binary-encounter-Bethe (BEB) theory on G0W0 levels//ωB97X-D3(BJ) gives gaseous Au(C2H4) (name: (ethylene)gold) (remark: not checked against measurements) a peak total electron-impact ionization cross section of 13.3 Å² and an electron energy at the peak of the ionization cross section of 70 eV.